Simulation summary

When the initial uptake of (cyclopentadienyl)tris(dimethylamido)hafnium with no inhibitor on clean Cu(111) surface versus an a-InGaZnO4 surface with 6.9 OH groups per nm² (precursor partial pressure 10 Pa) is calculated with transition-state theory on rev-vdW-DF2//r2SCAN+rVV10 (no better than guessing on published processes) (remark: this method missed its lab check on sticking probabilities; first steps on ideal surfaces, not a film's selectivity; one patch of a glass that a learned potential made; the slab has a lower form; this approach missed its lab check on selectivity; uptake on Cu(111) may be too high; uptake on InGaZnO4 may be too high), the base-10 logarithm of the uptake rate on Cu(111) relative to InGaZnO4 at 150 °C is -1.6, the base-10 logarithm of the uptake rate on Cu(111) relative to InGaZnO4 at 250 °C is -2.5 and the base-10 logarithm of the uptake rate on Cu(111) relative to InGaZnO4 at 350 °C is -3.1.